{"compound": "HfS₂", "space_group": "Pa3̄", "method": "rVV10", "total energy relative to the octahedrally coordinated 1T polytype [meV per atom]": 227.4}